Simulation summary

formula  case  theory  remark  ¹⁷O NMR quadrupolar coupling parameter C_Q [MHz]
amorphous InGaZnO4  O atom (bonded to 1 Ga and 3 Zn; 3.65 Å from the defect) at interstitial H (charge +1; as a hydroxyl; nearest metals In at 2.5 Å, In at 2.7 Å, In at 2.7 Å, Ga at 2.7 Å and Ga at 2.8 Å)  LAK on r²SCAN geometries  such values missed their lab check; a learned potential made the glass; the sign means little, as η is near 1  -3.43